DFT results

formula  system  theory  remark  ΔE vs. the polar structure [meV per 4-atom cell]
an SnS-type monolayer of SnSiSeTe (Si and Te above, Sn and Se below)  in a form with the polar displacement along the diagonal, on its own relaxed lattice  DFT (PBEsol)  not checked against measurements; the gap closes, so it's sensitive to the k-mesh  3.39
an SnS-type monolayer of PbGeSSe (Ge and S above, Pb and Se below)  in a form with no polar shift, on the polar form's lattice  DFT (PBEsol)  not checked against measurements  271.72
monolayer SnS in the SnS-type structure  at -1% biaxial strain, in a form that is relaxed from a start with the two planes slid opposite ways, and the metals close together between the chalcogens, on the polar form's lattice  DFT-LDA  not checked against measurements; the gap closes, so it's sensitive to the k-mesh; it has no polar well  495.28
SnS-type monolayer SnSiTe2 with Si and Te in the upper half and Sn and Te in the lower half  with the ferroelectric distortion removed, cell fully relaxed  r2SCAN meta-GGA  not checked against measurements; the gap closes away from the polar form, so it's sensitive to the k-mesh  153.24